DFT-LDA predicts that tetragonal perovskite O3PbTi (ε_biax = +2% in the (110) plane, all other strains zero) (remark: doubtful: it relaxed to a cell whose proportions differ from the given one's by over 8%) has an E_strain of 7.702 meV per atom and a mean biaxial stress (tension positive) of 4.978 GPa.
HSE predicts that LaIrGa3 in I4mm has a DOS within ~0.2 eV of EF of 0.490 states/eV per atom, a Hill shear modulus of 31.44 GPa, a modulus of elasticity (Hill average) of 84.71 GPa, a stiffness matrix element C11 of 127.6 GPa, a stiffness matrix element C12 of 55.81 GPa and a stiffness matrix element C13 of 83.20 GPa.
PET-OMat-S (machine-learned potential) gives In5P4Sb in R3m, rhombohedral (remark: without LO-TO splitting) a highest Γ-point phonon frequency of 308 cm^-1.
PET-MAD-S 1.6 (machine-learned potential) predicts that AgSe2Y in P-42_1m, tetragonal has a formation energy from the elements of -1.4 eV/atom.
GGA-PBEsol predicts that RhSi2Ti2 in P4/mbm, tetragonal has a DOS within ~0.2 eV of EF of 0.560 states/eV per atom, a Hill shear modulus of 119.0 GPa, a modulus of elasticity (Hill average) of 293.5 GPa, a stiffness matrix element C11 of 351.9 GPa, a stiffness matrix element C12 of 132.2 GPa and a stiffness matrix element C13 of 109.7 GPa.
GGA-PBEsol predicts that CaIr2Zr in P4/mmm, tetragonal has a bulk modulus B of 131 GPa.
r2SCANh gives Ag2CuTaTe4 in P-42m (at 3 GPa) a volume per atom of 28 Å³ per atom.
GGA-PBEsol predicts that AgO2Pd in Pmmm, orthorhombic (remark: doubtful: two programs disagree under PBEsol; without LO-TO splitting) has a highest Γ-point phonon frequency of 548 cm^-1.
SevenNet-l3i5 (machine-learned potential) gives Ge2N2O in Cmc2_1, orthorhombic a formation energy from the elements of -0.6 eV/atom.
PBEsol+DMFT gives GePdTi in P-62m, hexagonal a largest persistent d-electron local moment in the paramagnet of 0.151 μB, a largest equal-time local magnetic moment of any d shell of 1.642 μB and a quasiparticle mass renormalization of 1.193.
PET-OMat-S (machine-learned potential) gives BeCd3S2Se2 in R3m, rhombohedral a volume per atom of 25 Å³ per atom.
HISS gives Cd2P3SbSi2 in C2, monoclinic a calculated VBM–CBM gap of 1.7 eV.